1. (11-20) Br2 Li4 N1 Na1 surface in R-3m, no. 166, 3.8 Å film: HSE12s electron affinity χ 1.84 eV
2. (10-10) Cd6 S2 Se3 Te1 surface in P31m, no. 157, 12.9 Å film: DFT-LDA electron affinity χ 4.72 eV